Calculated properties

At the r2SCAN+rVV10 level, NaBrCl3 (P1) shows an average Bader volume of Na of 10.3 Å^3, an average Bader volume of Br of 31.8 Å^3 and an average Bader volume of Cl of 30.2 Å^3.
According to DFT (r2SCAN), Sc5Ni6Al (Immm) has an average Bader volume of Sc of 10.5 Å^3, an average Bader volume of Ni of 19.4 Å^3 and an average Bader volume of Al of 10.1 Å^3.
At the DFT (r2SCAN) level, LaIrCN (P4/nmm) shows an average Bader volume of La of 19.1 Å^3, an average Bader volume of Ir of 15.9 Å^3, an average Bader volume of C of 6.9 Å^3 and an average Bader volume of N of 13.2 Å^3.
According to DFT (r2SCAN), AuInGa3 (P21/m) has an average Bader volume of Au of 24.5 Å^3, an average Bader volume of In of 24.2 Å^3 and an average Bader volume of Ga of 17.7 Å^3.
According to r2SCAN+rVV10, As2TeSe2 (C2/m) has an average Bader volume of As of 19.9 Å^3, an average Bader volume of Te of 34.7 Å^3 and an average Bader volume of Se of 27.9 Å^3.
According to DFT (r2SCAN), TiV4Si3 (I4/mcm) has an average Bader volume of Ti of 10.3 Å^3, an average Bader volume of V of 11.1 Å^3 and an average Bader volume of Si of 17.4 Å^3.
At the r2SCAN+rVV10 level, C17H15ClO3S (P-1) shows an average Bader volume of C of 10.1 Å^3, an average Bader volume of H of 6.4 Å^3, an average Bader volume of O of 16.9 Å^3, an average Bader volume of S of 6.7 Å^3 and an average Bader volume of Cl of 29.9 Å^3.
At the DFT (r2SCAN) level, Hf5MoIn2 (I4/mmm) shows an average Bader volume of Hf of 18.3 Å^3, an average Bader volume of Mo of 24.6 Å^3 and an average Bader volume of In of 25.5 Å^3.
At the DFT (r2SCAN) level, Sc3RhAg2 (Cmmm) shows an average Bader volume of Sc of 11.4 Å^3, an average Bader volume of Rh of 26.6 Å^3 and an average Bader volume of Ag of 25.9 Å^3.
According to r2SCAN+U, Sr3LaTi4O12 (Amm2) has an average Bader volume of Sr of 15.5 Å^3, an average Bader volume of La of 17.5 Å^3, an average Bader volume of Ti of 6.8 Å^3 and an average Bader volume of O of 12.4 Å^3.
According to r2SCAN+rVV10, Cs3TmBi2S6 (C2/m) has an average Bader volume of Cs of 35.4 Å^3, an average Bader volume of Tm of 14.8 Å^3, an average Bader volume of Bi of 22.3 Å^3 and an average Bader volume of S of 31.0 Å^3.
According to DFT (r2SCAN), WMo11 (Immm) has an average Bader volume of W of 16.9 Å^3 and an average Bader volume of Mo of 15.5 Å^3.
At the r2SCAN+rVV10 level, RbUOSe2 (P21/m) shows an average Bader volume of Rb of 28.2 Å^3, an average Bader volume of U of 19.4 Å^3, an average Bader volume of O of 18.4 Å^3 and an average Bader volume of Se of 38.9 Å^3.
At the DFT (r2SCAN) level, Na2CaLuF8 (I-4m2) shows an average Bader volume of Na of 7.9 Å^3, an average Bader volume of Ca of 11.2 Å^3, an average Bader volume of Lu of 11.0 Å^3 and an average Bader volume of F of 14.5 Å^3.
At the r2SCAN+rVV10 level, NiRhTe4 (P2/m) shows an average Bader volume of Ni of 12.8 Å^3, an average Bader volume of Rh of 17.6 Å^3 and an average Bader volume of Te of 27.5 Å^3.
According to r2SCAN+rVV10, C28H24N2O4S4 (P-1) has an average Bader volume of C of 9.1 Å^3, an average Bader volume of H of 6.9 Å^3, an average Bader volume of O of 19.4 Å^3, an average Bader volume of N of 11.0 Å^3 and an average Bader volume of S of 23.5 Å^3.
According to r2SCAN+rVV10, Pb4TeBr6 (Cm) has an average Bader volume of Pb of 25.8 Å^3, an average Bader volume of Te of 40.4 Å^3 and an average Bader volume of Br of 33.2 Å^3.
At the DFT (r2SCAN) level, CdThV2O8 (I-4m2) shows an average Bader volume of Cd of 14.0 Å^3, an average Bader volume of Th of 16.9 Å^3, an average Bader volume of V of 7.5 Å^3 and an average Bader volume of O of 15.2 Å^3.
At the r2SCAN+rVV10 level, NbPd2Te3 (P21/m) shows an average Bader volume of Pd of 18.6 Å^3, an average Bader volume of Nb of 14.6 Å^3 and an average Bader volume of Te of 31.9 Å^3.
At the DFT (r2SCAN) level, Ti3NbGe2C2 (P3m1) shows an average Bader volume of Ti of 9.3 Å^3, an average Bader volume of Nb of 13.1 Å^3, an average Bader volume of Ge of 21.0 Å^3 and an average Bader volume of C of 12.6 Å^3.
At the DFT (r2SCAN) level, CaNi2P2 (I4/mmm) shows an average Bader volume of Ca of 11.9 Å^3, an average Bader volume of Ni of 12.0 Å^3 and an average Bader volume of P of 17.3 Å^3.
At the DFT (r2SCAN) level, Y3InGa (Fmm2) shows an average Bader volume of Y of 19.0 Å^3, an average Bader volume of In of 41.0 Å^3 and an average Bader volume of Ga of 36.4 Å^3.
According to r2SCAN+rVV10, TiSnS3 (Pnma) has an average Bader volume of Ti of 8.9 Å^3, an average Bader volume of Sn of 22.4 Å^3 and an average Bader volume of S of 25.3 Å^3.
According to DFT (r2SCAN), ZrPd5Ge (P4/mmm) has an average Bader volume of Zr of 12.4 Å^3, an average Bader volume of Pd of 17.5 Å^3 and an average Bader volume of Ge of 13.2 Å^3.
At the DFT (r2SCAN) level, TaP2O7 (Pa-3) shows an average Bader volume of Ta of 10.6 Å^3, an average Bader volume of P of 2.7 Å^3 and an average Bader volume of O of 17.2 Å^3.
At the DFT (r2SCAN) level, La2Rh8As (Amm2) shows an average Bader volume of La of 20.0 Å^3, an average Bader volume of Rh of 17.4 Å^3 and an average Bader volume of As of 16.3 Å^3.
At the DFT (r2SCAN) level, RbCrP2O5S2 (C2) shows an average Bader volume of Rb of 29.4 Å^3, an average Bader volume of Cr of 8.6 Å^3, an average Bader volume of P of 4.3 Å^3, an average Bader volume of O of 17.4 Å^3 and an average Bader volume of S of 31.6 Å^3.
At the r2SCAN+rVV10 level, ScPSe4 (C2/m) shows an average Bader volume of Sc of 10.9 Å^3, an average Bader volume of P of 14.8 Å^3 and an average Bader volume of Se of 32.2 Å^3.
According to DFT (r2SCAN), Th3CmO8 (R-3m) has an average Bader volume of Th of 17.1 Å^3, a Bader basin volume averaged over Cm sites of 15.4 Å^3 and an average Bader volume of O of 13.2 Å^3.
At the r2SCAN+rVV10 level, C8H9N3O (P-1) shows an average Bader volume of C of 8.9 Å^3, an average Bader volume of H of 6.1 Å^3, an average Bader volume of O of 17.1 Å^3 and an average Bader volume of N of 14.8 Å^3.
According to DFT (r2SCAN), CaGeSi (R-3m) has an average Bader volume of Ca of 14.6 Å^3, an average Bader volume of Ge of 27.3 Å^3 and an average Bader volume of Si of 25.4 Å^3.
At the DFT (r2SCAN) level, ZrMnRh2 (Fm-3m) shows an average Bader volume of Zr of 12.4 Å^3, an average Bader volume of Mn of 11.8 Å^3 and an average Bader volume of Rh of 19.7 Å^3.